Simulation summary

We ran r2SCAN+rVV10 on wurtzite GaN doped with 33.3% Gd on the cation sites (stress-free, one quasi-random Ga32Gd16N48 cell, single domain) (remark: not checked against measurements) and found that its elastic modulus C11 is 224 GPa, its elastic modulus C12 is 123 GPa, its elastic modulus C13 is 117 GPa, its elastic modulus C33 is 224 GPa and its elastic modulus C44 is 56 GPa.
We ran PBEsol on polar orthorhombic (Pca21) HfO2 with Sc on 6.25% of the cation sites and compensating vacancies on 1.56% of the O sites ((111) film at +1% biaxial strain, one quasi-random Hf30Sc2O63 cell, single domain, axis 1 the long one and 3 along the polarization as counted from fluorite) (remark: not checked against measurements) and found that its elastic modulus C11 is 349 GPa, its elastic modulus C22 is 378 GPa, its elastic modulus C33 is 382 GPa, its elastic modulus C23 is 123 GPa, its elastic modulus C13 is 103 GPa and its elastic modulus C12 is 133 GPa.
When wurtzite AlN with Be on 2.08% of the cation sites and O on 2.08% of the anion sites (stress-free, one quasi-random Al47BeN47O cell, single domain) is calculated with LDA (remark: not checked against measurements), the elastic modulus C11 is 388 GPa, the elastic modulus C12 is 140 GPa, the elastic modulus C13 is 111 GPa, the elastic modulus C33 is 368 GPa and the elastic modulus C44 is 114 GPa.
When wurtzite AlN with Be on 12.5% of the cation sites and Zr on 12.5% of the cation sites (stress-free, one quasi-random Al36Be6Zr6N48 cell, single domain) is calculated with HSE06 (remark: not checked against measurements; linear only in small strains), the elastic modulus C11 is 344 GPa, the elastic modulus C12 is 146 GPa, the elastic modulus C13 is 122 GPa, the elastic modulus C33 is 266 GPa and the elastic modulus C44 is 111 GPa.
We ran LDA on wurtzite GaN doped with 8.33% Y on the cation sites ((0001) film at -1% biaxial strain, one quasi-random Ga44Y4N48 cell, single domain) (remark: not checked against measurements) and found that its elastic modulus C11 is 336 GPa, its elastic modulus C12 is 151 GPa, its elastic modulus C13 is 119 GPa, its elastic modulus C33 is 353 GPa and its elastic modulus C44 is 82 GPa.
We ran PBEsol on polar orthorhombic (Pca21) HfO2 with Ti on 25% of the cation sites (stress-free, one quasi-random Hf24Ti8O64 cell, single domain, axis 1 the long one and 3 along the polarization as counted from fluorite) (remark: not checked against measurements) and found that its elastic modulus C11 is 272 GPa, its elastic modulus C22 is 370 GPa, its elastic modulus C33 is 367 GPa, its elastic modulus C23 is 112 GPa, its elastic modulus C13 is 66 GPa and its elastic modulus C12 is 95 GPa.
We ran HSE06 on wurtzite AlN with 50% Sc on the cation sublattice, the Sc atoms filling neighboring basal planes in turn (stress-free, Al24Sc24N48 cell, single domain) and found that its elastic modulus C11 is 285 GPa, its elastic modulus C12 is 120 GPa, its elastic modulus C13 is 131 GPa, its elastic modulus C33 is 226 GPa and its elastic modulus C44 is 72 GPa.
When Ca and Si co-doped wurtzite Al0.75Sc0.25N (4.17% and 4.17% of cation sites, respectively) (stress-free, one quasi-random Al32Sc12Si2Ca2N48 cell, single domain) is calculated with r2SCAN+rVV10 (remark: not checked against measurements), the elastic modulus C11 is 310 GPa, the elastic modulus C12 is 148 GPa, the elastic modulus C13 is 126 GPa, the elastic modulus C33 is 245 GPa and the elastic modulus C44 is 99 GPa.
When Zn and Hf co-doped wurtzite GaN (16.7% and 16.7% of cation sites, respectively) (stress-free, one quasi-random Ga32Zn8Hf8N48 cell, single domain) is calculated with LDA (remark: not checked against measurements), the elastic modulus C11 is 301 GPa, the elastic modulus C12 is 141 GPa, the elastic modulus C13 is 121 GPa, the elastic modulus C33 is 274 GPa and the elastic modulus C44 is 76 GPa.
We ran PBEsol on wurtzite Al0.67Sc0.33N doped with 8.33% B on the cation sites ((0001) film at +2% biaxial strain, one quasi-random Al28Sc16B4N48 cell, single domain) (remark: not checked against measurements) and found that its elastic modulus C11 is 274 GPa, its elastic modulus C12 is 138 GPa, its elastic modulus C13 is 123 GPa, its elastic modulus C33 is 137 GPa and its elastic modulus C44 is 108 GPa.
When wurtzite AlN doped with 25% Lu on the cation sites (stress-free, one quasi-random Al36Lu12N48 cell, single domain) is calculated with HSE06 (remark: not checked against measurements), the elastic modulus C11 is 306 GPa, the elastic modulus C12 is 138 GPa, the elastic modulus C13 is 123 GPa, the elastic modulus C33 is 258 GPa and the elastic modulus C44 is 97 GPa.
We ran PBEsol on Pca2₁ HfO2 with La on 12.5% and Nb on 12.5% of the cation sites (stress-free, one quasi-random Hf24La4Nb4O64 cell, single domain, axis 1 the long one and 3 along the polarization as counted from fluorite) (remark: not checked against measurements) and found that its elastic modulus C11 is 241 GPa, its elastic modulus C22 is 345 GPa, its elastic modulus C33 is 293 GPa, its elastic modulus C23 is 115 GPa, its elastic modulus C13 is 61 GPa and its elastic modulus C12 is 106 GPa.